Calculated properties

Crystal & Space group & Case & Method & Remark & Result \\
\hline
reaction Co(acac)3(g) + 3/2 Al(CH3)2Cl(g) → CoAl(s) + 1/2 AlCl3(g) + 9/2 C2H4(g) + 6 CO(g) + 3 CH4(g) & - & acac: acetylacetonate & r²SCAN+rVV10//rev-vdW-DF2 & this method missed its lab check, putting depositions too far uphill & electronic energy change of the reaction, ΔE 9.54 eV; reaction free energy at 200 °C with each gas at 1 bar 0.49 eV; reaction free energy at 300 °C with each gas at 1 bar -1.20 eV; reaction free energy at 400 °C with each gas at 1 bar -2.88 eV \\
O vacancy in amorphous In-Ga-Sn-Zn oxide (In:Ga:Sn:Zn = 2:1:1:2) & - & site mean & HSE & a learned potential made the glass; not checked against measurements; the RPA puts such levels lower in energy; some of its traps are shallow in r2SCAN, and may ionise in a larger cell & (0/+2) transition level below the conduction band -0.37 eV; (+2/0) charge transition level below the conduction band minimum, after any downhill hop in each charge state -0.56 eV; +2/0 charge transition level below the conduction-band edge, without any site change between charge states -0.20 eV \\
reactant complex of the gas-phase ligand exchange Mo((CH3)3CN)2Cl2 + BH3 → MoH((CH3)3CN)2Cl + BH2Cl & - & calculated as a singlet & ωB97M-V//ωB97X-D3(BJ) & not checked against measurements & relative enthalpy at 298 K (vs. separated reactants) -123.9 kJ mol⁻¹ \\
OH/H-terminated Si₀.₅Ge₀.₅(100) (OH on Si and H on Ge of each dimer, alternating sides along the row) & - & F atom (bonded to Si of the surface) of reacted NF3 (split into F2N (on Ge) and F (on Si)), adsorbed at an areal density of 0.82/nm² & r²SCAN on r²SCAN+rVV10 geometries & one random arrangement of the alloy; other products may be lower & Bader effective charge of fluorine in the ground state -0.87 e; final-state partial charge on F from Bader analysis, including the charge of the core hole -0.06 e; adsorbate's uptake of Bader electrons in response to core ionisation (overstates the charge transfer) 0.19 \\
monoclinic HfO₂(001) after amination, with bridge-bonded NH₂ at 3.8 nm⁻² and bridge-bonded OH at 3.8 nm⁻² & - & F atom (bonded to 2 Hf of the surface) of reacted hexafluorobutadiene (split into C4F5 (on O) and F (on Hf)), adsorbed at an areal density of 0.95/nm² & r²SCAN+rVV10 & the surface is metastable, as it has a lower form; other products may be lower & minimum F–Hf bond distance to the substrate 2.08 Å; d_max(F–Hf_surf) 2.17 Å; vertical distance above the highest heavy atom of the adsorbate-free surface -1.1 Å \\
indium arsenide (InAs) & - & Be replacing In (Be(In)), in the q = -1 charge state & PBEsol (partly with r²SCAN force constants) + T-matrix & not checked against measurements; the defect's scattering is probably a little low; a charged defect's resonance can depend on the cell's size; the host's gap nearly or wholly closes in this functional & lowest resonant phonon-scattering frequency, sharp or broad, from the scattering phase shifts 2.4 THz \\
hydroxylated α-Al2O3(0001), with 15.3 bridging OH per nm² & - & C atom (in C4H10AlO4; bonded to H, O and 2 C) of the adsorbed product of the step O-AlMe(OiPr)* + O3 → O-Al(OiPr)(OOOMe)* (earlier: AlMe2(OiPr) monomer binds at O-H and loses Me as CH4), coverage 0.73 per nm² & HSE06 ΔSCF on r²SCAN+rVV10 geometries & not checked against measurements; the product may have lower forms & E_B(C 1s) − E_B(C 1s of C bonded to H, O and 2 C in gaseous AlMe2(OiPr)) -1.74 eV \\
amorphous In-Ga-O with In:Ga = 1:1 & - & O atom (neighbours In at 2.04 Å (which has 3 O), In at 2.07 Å (5 O), In at 2.10 Å (6 O); 2.98 Å from the defect) at an O vacancy with one H 3.2 Å away (charge 0; as H on metal; the missing O was bonded to 1 In and 2 Ga; the metals nearest to the vacant site are In at 1.6 Å, Ga at 2.0 Å, Ga at 2.7 Å, Ga at 3.5 Å and In at 3.7 Å) & r²SCAN & not checked against measurements; a learned potential made the glass; this form is never the stable one in HSE06 & ¹⁷O isotropic hyperfine coupling constant -38.1 MHz; ¹⁷O HFC tensor principal value of least magnitude -25.4 MHz; intermediate-magnitude principal value of the ¹⁷O hyperfine tensor -25.9 MHz; principal value of A(¹⁷O) with the largest magnitude -63.0 MHz \\
Ta₆₀N₁₅O₂₅ (amorphous) & - & quenched from the liquid, stationary atoms & LDA + Kubo-Greenwood on PBEsol geometries & the same calculation in r2SCAN missed its lab check on glasses; the true value may be far higher, owing to localization; a learned potential made the glass & electrical resistivity in the T → 0 limit 279 micro-ohm cm \\
an O vacancy with added N near the interface of amorphous HfO2 on amorphous InGa3Zn2O8 & - & 0.1 Å into the amorphous HfO2 from interface 2 & r²SCAN & one site in one model; the defect moves or rebonds away from this site; a lower structure may be missing; the passivant doesn't stay bonded at the defect; includes a wider rearrangement of the stack; its depth differs with its charge; not checked against measurements & E_b(N) at E_F = E_V of a-InGa₃Zn₂O₈ (vs. free N atom, E_b > 0 means bound) 4.31 eV \\
the reaction H2* + I* → HI* + H* on Si-terminated Mo5Si3(110) & - & - & harmonic transition-state theory on rev-vdW-DF2 & this method missed its lab check on barriers & 200 °C forward rate constant per site at unit coverages, log10(k/s⁻¹) -4.5; 300 °C forward rate constant per site at unit coverages, log10(k/s⁻¹) -2.1; 400 °C forward rate constant per site at unit coverages, log10(k/s⁻¹) -0.3; log10 of the reverse reaction rate per site in s⁻¹ at unit coverages and 300 °C 9.6 \\
α-cristobalite SiO₂ (101) face, 4.9 single silanols per square nanometre, after adding 3.7 HF units per square nanometre & - & recoil ejection of HF from the surface, kick along the outward normal to the group HF as a whole, which has no covalent bonds to the surface and whose F lies 0.45 Å below the highest atom, 1.63 nm² cell at 0 K, one trajectory after a recoil of 1.359 eV, the departing fragment being the kicked atoms with any ligands that hung on them, less any that have broken away & r²SCAN molecular dynamics & may be off, as the trajectory didn't conserve energy well & perpendicular kinetic energy of the ejecting fragment, t = 14.8 fs 1.28 eV; perpendicular kinetic energy of the ejecting fragment, t = 28.3 fs 1.25 eV; perpendicular kinetic energy of the ejecting fragment, t = 43.3 fs 1.10 eV; perpendicular kinetic energy of the ejecting fragment, t = 59.8 fs 0.86 eV; perpendicular kinetic energy of the ejecting fragment, t = 79.3 fs 0.61 eV; perpendicular kinetic energy of the ejecting fragment, t = 101.8 fs 0.38 eV \\
hafnium silicate (HfSiO₄) & I4₁/amd & defect pair of Ti replacing Hf and F replacing O (Ti(Hf)–F(O)), charge -1, spin 1, about Cs symmetry, nucleus: F with 1 Si at 1.65 Å and 1 Hf at 2.24 Å, part of the defect, 2.75 Å from the atom with the most spin & DD-PBE0 on HSE06 geometries & - & isotropic ¹⁹F hyperfine coupling constant 136 MHz; anisotropic hf coupling A_aniso of ¹⁹F (A∥ = A_iso + 2A_aniso) 10.8 MHz; atomic spin population (Voronoi partitioning) 0.033 electrons \\
4H-silicon carbide & P6₃mc & defect pair of Mg replacing Si and F replacing C (Mg(Si)–F(C)), 4H polytype, charge 0, spin 1/2, on the hexagonal site of C and the quasi-cubic site of Si, about C1 symmetry, nucleus: Si with 4 C at 1.87 to 1.90 Å, 3.11 Å from the atom with the most spin & HSE & this charge is never the stable one; the isotropic part lacks core polarization & isotropic hyperfine interaction with the ²⁹Si nucleus -18.3 MHz; A_dip(²⁹Si) (A∥ = A_iso + 2A_dip) -1.03 MHz \\
amorphous In-Ga oxide (In:Ga = 2:1) & - & O atom (bonded to 4 In at 2.10 to 2.33 Å), defect-free, quenched sample 3 & r²SCAN with semicore states & such values missed their lab check; a learned potential made the glass & ¹⁷O quadrupole coupling C_Q (eQV_zz/h) 2.74 MHz \\
monoclinic zirconia & P2₁/c & defect pair of Sr replacing Zr and C replacing O (Sr(Zr)–C(O)), charge +1, spin 1/2, on the O site with 3 Zr at a mean 2.09 Å, about C1 symmetry, nucleus: Zr with 6 O at 2.00 to 2.30 Å and 1 C at 2.43 Å, 2.43 Å from the atom with the most spin & PBEsol on HSE06 geometries & this charge is never the stable one; the isotropic part lacks core polarization & Zr-91 spin-dipolar hyperfine constant A_dip (A∥ = A_iso + 2A_dip) -5.50 MHz \\
hexagonal La2O3 & P-3m1 & Cu on La's site, charge -1, spin 1/2, about Cs symmetry, nucleus: Cu with 4 O at 1.93 to 2.12 Å and 2 La at 3.20 Å, part of the defect and with the most spin & PBEsol on HSE06 geometries & - & atomic spin population (Voronoi partitioning) 0.521 electrons \\
regular Si-Si bond with added OH near the interface of SiO2 on Si0.75Ge0.25(001) strained to Si & - & 1.6 angstroms inside the Si₀.₇₅Ge₀.₂₅ from interface 1 & HSE & one site in one model; its depth differs with its charge & total spin magnetisation in charge state 0 1 μ_B; maximum on-site spin moment from Hirshfeld partitioning, on Ge, charge state 0 0.43 μ_B \\
NaCl-type Zn₀.₆₇Mg₀.₃₃O with Sc on 12.5% of cation sites, compensated by 6.25% cation-site vacancies & - & cell and ions relaxed to zero stress, single Zn₂₃Mg₁₆Sc₆O₄₈ SQS cell & r²SCAN & the same calculation in r2SCAN+rVV10 missed its lab check & total energy relative to the wurtzite structure -96.2 meV per formula unit \\
gaseous Pd(PF3)3 & - & name: tris(trifluorophosphine)palladium & G0W0@ωB97X-D3(BJ)//ωB97X-D3(BJ) & not checked against measurements & negative of the energy of occupied level 7 relative to vacuum, counted from the highest, degenerate levels grouped 16.5 eV; negative of the energy of occupied level 8 relative to vacuum, counted from the highest, degenerate levels grouped 17.6 eV; negative of the energy of occupied level 9 relative to vacuum, counted from the highest, degenerate levels grouped 18.8 eV; negative of the energy of occupied level 10 relative to vacuum, counted from the highest, degenerate levels grouped 19.6 eV; negative of the energy of occupied level 11 relative to vacuum, counted from the highest, degenerate levels grouped 22.7 eV; negative of the energy of occupied level 12 relative to vacuum, counted from the highest, degenerate levels grouped 38.5 eV \\
the reactant complex of the gas-phase oxidative addition Pt(CH3)2(CO) + SiH2Cl2 → Pt(SiH2Cl)(CH3)2Cl(CO) & - & singlet & ωB97X-D3(BJ) & - & ΔS with respect to the free reactants at 298 K and 1 bar -176.0 J/(mol K); Pt–H bond length (additional bond between the reactants) 1.66 Å; Pt-H Mayer bond order (extra bond between the reactants) 0.51; total Hirshfeld charge of the reactant 1 fragment 0.10 e \\
amorphous In-Zn-O with In:Zn = 1:2 & - & O atom (bonded to 4 Zn at 1.91 to 1.97 Å), non-defective cell, melt-quench realization 3 & LAK on r²SCAN geometries & such values missed their lab check; a learned potential made the glass & ¹⁷O quadrupole coupling C_Q (eQV_zz/h) -1.70 MHz \\
amorphous phase of In-Ga-Zn-O with 2:3:1 cation stoichiometry & - & Ga atom (with a share of the trapped electrons; neighbours O at 1.84, 1.92 and 1.93 Å; nearest metal In at 2.75 Å; 1.98 Å from the defect) at an O vacancy (charge 0; the missing O was bonded to 1 In, 1 Ga and 1 Zn; nearest metals In at 1.8 Å, Ga at 2.0 Å, Zn at 2.2 Å, In at 3.3 Å and In at 3.5 Å) & HSE06 on r²SCAN geometries & such values missed their lab check; a learned potential made the glass; includes a lasting rearrangement of the glass; the sign means little, as η is near 1 & C_Q (e²qQ/h) of ⁷¹Ga -15.1 MHz; quadrupolar asymmetry 0.99 \\
SiH₃CH₃* → CH₃* + SiH₃* on Si-terminated TaSi₂(101̄2) with 11.8 preadsorbed Si atoms/nm² & - & cell cross-section 1.53 nm^2 & harmonic transition-state theory on optB88-vdW//rev-vdW-DF2 & the same calculation in rev-vdW-DF2 missed its lab check on clean surfaces' barriers & log10 k_fwd (s⁻¹) at 200 °C -6.3; log10 k_fwd (s⁻¹) at 300 °C -3.2; log10 k_fwd (s⁻¹) at 400 °C -1.0; log10 of the reverse reaction rate per site in s⁻¹ at unit coverages and 300 °C -12.4; log10 of the fraction of gas-phase collisions with the surface that lead to reaction at 300 °C -14.3 \\